DFT results

Within r²SCAN, for the best-conducting or the mean polarisation, CaMgCoH6 (No. 216) (remark: above a zero of ε1 at 0.37 eV that is too damped to count) is found to have a first plasmon energy E_p (best-conducting or mean polarisation) of 1.91 eV.
Within r²SCAN+U, CdZnMo3O8 (No. 186) is found to have a bulk modulus K of 173 GPa.
Within r2SCAN, the (100) facet of FeAl2N3 (No. 119) is found to have an IP of 4.68 eV.
Within r²SCAN+rVV10, ordered In0.2Al0.8As (No. 20) is found to have a shear modulus of 41 GPa and a Young modulus of 103 GPa.
Within r²SCAN+rVV10, In4Sn (R-3m) is found to have a charge-current spin polarization P_j (majority spin positive) of 0.00 %, a root-mean-square Fermi speed ⟨v_F²⟩^(1/2) of 13.75 10⁵ m/s, a minimum plasma frequency over all directions of 9.34 eV, a resistivity × mean free path (ρλ) of 7.8 10⁻¹⁶ Ω m², a best-axis resistivity scaling figure of merit ρ_0 × λ of 7.5 10⁻¹⁶ Ω m² and a (ρλ)_max (worst axis) of 8.4 10⁻¹⁶ Ω m².
Within AMSET without the carriers' screening of phonons (r²SCAN's bands fitted to HSE06's, with spin-orbit coupling), MgSb2 (I4122) (temperature: 600, bands: hse06, carriers: electrons, doping: 19) is found to have an AMSET electron drift mobility at T = 600 K of 128 cm²/Vs, a μ_e (AMSET, 600 K, second-best axis) of 154 cm²/Vs, a polar optical phonon (POP) fraction of intrinsic electron scattering at 600 K of 82 %, an intrinsic electron–polar-phonon scattering rate at 600 K of 43.0 per ps, an electron mobility at n = 10¹⁹ cm⁻³ and 600 K (AMSET) of 104 cm²/Vs and an electron conductivity σ_n at 600 K (10¹⁹ electrons/cm³, AMSET) of 167 S/cm.
YSbO4 (No. 88) was studied in r2SCAN, where its computed lowest direct bandgap equals 3.33 eV.
PtSnO4 (No. 113) was studied in HSE06, where its computed E_gap equals 2.42 eV.
Cs2Cd5Sb4 (Cmcm) was studied in r²SCAN+rVV10, where its V/N equals 32.0 A^3/atom.
AlBr (Cmcm) was studied in r²SCAN+D4, where its shear modulus equals 11 GPa and its Young modulus equals 27 GPa.
The (10-11) facet of Y5Ni2Rh3 (No. 166) was studied in r2SCAN, where its γ_surf equals 1.37 J m-2.
Within r²SCAN+U, MnSnGeO6 (No. 149) is found to have a total magnetic moment per atom of 0.00 Bohr magnetons per atom.
Within r²SCAN+rVV10, ordered Ge0.5Si0.5As (No. 156) is found to have a mass per unit volume of 4.43 g/cm³, a ΔE vs. competing phases of 35 meV/atom and an E_coh per atom of 3.80 eV per atom.
Cu6Zn6Al (No. 42) was studied in r2SCAN, where its computed E_gap equals 0.00 eV.
chalcopyrite CdSiSb2 (temperature: 600, bands: hse06, carriers: electrons, doping: 19) was studied in strained cells' levels (r²SCAN, without spin-orbit coupling), where its electron deformation potential equals 7.4 eV.
TiRuIrAl (No. 216) was studied in r2SCAN, where its bulk modulus K equals 246 GPa.
Within r²SCAN+U, SrHfV2O8 (P-1) is found to have a total magnetic moment per atom of 0.00 Bohr magnetons per atom.
The (100) facet of BaGa2SiS6 (No. 1) was studied in r2SCAN (remark: may be polar), where its γ_surf equals 0.54 J m-2.
Hf2BeC2 (R3m) was studied in r2SCAN, where its E_f equals -0.81 eV per atom.
The (20-21) facet of Zr2S (No. 194) was studied in r2SCAN, where its WF equals 3.99 eV.
ZnSc8Hf4Zr2N15 (C2/m) was studied in r2SCAN, where its mass per unit volume equals 7.40 g/cm³, its E_coh per atom equals 6.73 eV per atom and its density of states at the Fermi level equals 0.187 per eV per atom.
Within r²SCAN+rVV10, ordered In0.4Al0.6Sb (No. 119) is found to have a total magnetic moment per atom of 0.00 Bohr magnetons per atom.
hafnium trisulfide (No. 11) was studied in MPB, on r²SCAN+rVV10 with the gap of HSE06, where its smallest distance between the centers of two waveguides for 1310 nm light equals 1155 nm.
Within phonons at Γ and the response to a field (r²SCAN+rVV10), InGaTeSe (R3m) (temperature: 600, bands: hse06, carriers: electrons, doping: 19) is found to have a static dielectric constant ε_s (AMSET input) of 10.1 and an effective POP energy of 25 meV.
The (010) facet of Ti3B3N (No. 63) was studied in r2SCAN, where its γ_surf equals 2.10 J m-2.
Within r²SCAN+rVV10, the (213) facet of MgCd2Sb6 (No. 98) is found to have a γ_surf of 0.53 J m-2.
Within r2SCAN, CsSbO(OH)4 (No. 2) is found to have an E_f of -1.40 eV per atom.
Ca2Ga3Si3O12F (No. 11) was studied in G0W0 with spin-orbit coupling, where its computed E_gap equals 6.93 eV.
Sc2TcAg (No. 225) was studied in r2SCAN, where its total magnetic moment per atom equals 0.00 Bohr magnetons per atom.
Within TASK, anti-La2O3-type magnesium nitride is found to have an excess of the minimum direct energy gap over E_g (DFT, TASK functional) of 0.00 eV.
Within HSE06, zirconium nitride bromide (No. 166) is found to have a computed E_gap of 2.43 eV.
Within PBEsol, CaNbN2 (No. 166) (compare: mixture) is found to have a V_PBEsol of 11.83 A^3/atom and a PBEsol formation energy of -1.332 eV per atom.